r²SCAN predicts that Ti₁₀PdPt in C2/m, monoclinic has a bulk modulus of 134 GPa.
PBEsol0 gives SrGa₄O₇ in Pmn2₁, orthorhombic a calculated widest gap near the Fermi level of 5.086 eV and a calculated gap between filled and empty levels of 5.086 eV.
r²SCAN predicts that WRu₅Al₄ in P4/mmm, tetragonal has a lattice constant a of 3.002 Å, a lattice constant c of 15.10 Å, a density of 9.732 g/cm³, a mean distance to the nearest neighbour of 2.585 Å and a shortest distance between two atoms of 2.539 Å.
HSE12 gives the AcOBr (100) surface in P4/nmm, tetragonal (4.3 Å slab) a calculated smallest direct gap of 5.748 eV.